Computed values

formula; case; theory; remark; result
graphite/1L Sb2Te3 junction; -; r²SCAN+rVV10; -; "unrelaxed work of separation W_sep 0.281 J/m2; sheet-to-surface distance 3.589 Å; contact work function 4.336 eV; vacuum-level shift ΔE_vac upon sheet adsorption 0.290 eV"
Ga in place of Ge or Si at the interface of Ge on Si(001); 1.69×10¹⁴ per cm²; hybrid DFT (HSE06); -; "relative energy when substituting for Si in the bulk-like region of Si (main interface site = 0) 0.58 eV; relative energy when substituting for Ge in the first Ge atomic layer (main interface site = 0) 0.13 eV; E_rel (substitutional, Ge atomic layer 2, main interface site = 0) 0.00 eV; relative energy when substituting for Ge in the bulk-like region of Ge (main interface site = 0) -0.11 eV"
interface between MoPt2Si3 and ZnTe(110); -; r²SCAN with HSE06 band edges; this method failed its lab check; "electron barrier height 1.30 eV; hole barrier height 0.66 eV"
Si(100)–epitaxial HfO2 interface, with 6 added O atoms; -; r²SCAN with HSE06 band edges; this method failed its lab check; "VBO (semiconductor − the insulator) 4.53 eV; CBM of the insulator above the VBM of the semiconductor 0.97 eV"